{"formula": "Sn3SiO8", "sg": "C2/m", "case": "-1% biaxial strain in the (001) plane", "xc": "PET-OMAD-S (machine-learned potential)", "energy difference ΔE with respect to the unstrained lattice [meV atom⁻¹]": 2.118, "average of the two in-plane principal stresses (tension taken as positive) [GPa]": -3.196}
{"formula": "cubic La₃Mg", "sg": "Pm3̄m", "xc": "SevenNet-l3i5 (machine-learned potential)", "ΔH_f [eV atom⁻¹]": -0.05}
{"formula": "trigonal TiSiC₂", "sg": "P3m1", "case": "uniaxial [0001] strain of +1%", "xc": "PET-MAD-S 1.6 (machine-learned potential)", "remark": "without LO-TO splitting", "highest Γ-point phonon frequency [cm^-1]": 786}
{"formula": "cubic perovskite YAlO₃", "xc": "GW (G0W0@PBE)", "computed lowest direct bandgap [eV]": 5.281}
{"formula": "trigonal In₅GaAs₅Sb", "sg": "P3m1", "xc": "DFT-PBEsol", "mean atomic volume [A^3/atom]": 28.3}
{"formula": "monoclinic CuAlSb₄O₁₂", "sg": "P2/m", "xc": "DFT-PBE", "remark": "doubtful", "DOS within ~0.4 eV of E_F [states/eV per atom]": 0.119, "near-E_F spin polarization [%]": -42.77}
{"formula": "orthorhombic In₂Ga₂AlSb₅", "sg": "Imm2", "case": "(001) in-plane biaxial strain of +3%", "xc": "DFT-PBE", "remark": "doubtful", "energy difference ΔE with respect to the unstrained lattice [meV atom⁻¹]": 10.92}
{"formula": "tetragonal HgPb₂", "sg": "I4/mcm", "xc": "WC", "DOS within ~0.2 eV of E_F [states/eV per atom]": 0.465}